Formula  Symmetry  System  Method  Monolayer VBM Cl(s) fraction [%]  Cl p-orbital character of the VBM in the freestanding monolayer [%]  Monolayer VBM Ho(s) fraction [%]  Ho-d weight at the VBM (freestanding layer) [%]  Monolayer VBM O(s) fraction [%]  O p-orbital character of the VBM in the freestanding monolayer [%]
HoOCl  P4/ncc, #130  orbitals: Cl Ho O  r²SCAN+rVV10  0.00  6  0.00  4  0.00  88